DFT results

compound  system  functional  remark  result
amorphous Si3N4 with 4.3 NH2 and 4.3 NH per nm²  reaction N-H* + Hf(NO3)4 → N-Hf(NO3)3* + HNO3 at a full inhibitor layer of acetic acid (bound by AcOH + NH2* → C2H3O2* + NH3; 4.3 per nm²), less one molecule per cell,, 1.16 nm² cell  ωB97M-V//r2SCAN+rVV10  not checked against measurements; its edge-sharing tetrahedra may be unusually reactive; one patch of a glass that a learned potential made; the slab has a lower form  apparent barrier (transition state vs. separated reactants) -0.18 eV; activation energy from the adsorbed state 1.44 eV; E_TS(inhibited) − E_TS(uninhibited), each at its best site 0.61 eV; reaction energy from the separated reactants to the adsorbed products -1.01 eV; ΔE_rxn (separated reactants → separated products) -0.36 eV
bare Ru(0001)  reaction Ru(tmm)(CO)3 → C7H5O3Ru* + H* (by C-H scission; Ru(tmm)(CO)3 = tricarbonyl(trimethylenemethane)ruthenium) at a full inhibitor layer of hexanethiol (bound by HexSH → C6H13S* + ½ H2; 5.7 per nm²), less one molecule per cell,, 1.57 nm² cell  rev-vdW-DF2//r2SCAN+rVV10  not checked against measurements  apparent barrier (transition state vs. separated reactants) 1.05 eV; activation energy from the adsorbed state 1.55 eV; E_TS(inhibited) − E_TS(uninhibited), each at its best site 4.08 eV; reaction energy from the separated reactants to the adsorbed products 0.50 eV